Calculated properties

| Compound | Space group | Method | Result |
|---|---|---|---|
| PdPt2Zn8 | Immm | r²SCAN | shear modulus 32 GPa; E-modulus 89 GPa |
| CuZnTe2(103) surface | I-42d | r²SCAN+rVV10 | work function φ 5.22 eV |
| C6O3N6 | P6_3/m | r²SCAN+D4 | volume per atom 14.1 A^3/atom |
| ordered Ba0.5Sr0.5S | P4/mmm | HSE | Young's modulus E from the HSE06 hybrid functional 72 GPa; shear modulus 29.1 GPa; K_HSE06 47 GPa; Poisson ratio of the polycrystal 0.243 |
| CaTh3N4 | Pm-3m | the RPA on the volume (on r²SCAN's orbitals) | RPA equilibrium volume 16.79 A^3/atom |
| GaAl(PO4)2(110) surface | C2 | r²SCAN | surface energy σ 1.22 J/m^2 |
| V6AlGe | Pm-3 | r²SCAN | ρ 6.24 g/cm³; formation energy with respect to competing phases 53 meV per atom; cohesive energy 4.72 eV per atom; density of states at the Fermi level 1.09 per eV per atom |
| AgMg2AlSe4 | Pmn2_1 | DD-r²SCANH with spin-orbit coupling | calculated band gap Eg 3.65 eV |